Within r²SCANh, double perovskite LiLa$_{2}$MoO$_{6}$ is found to have a calculated minimum direct band gap of 1.26 eV, a density ρ of 6.35 g/cm^3 and a signed distance to the hull of all other phases (positive above) of 13 meV/atom.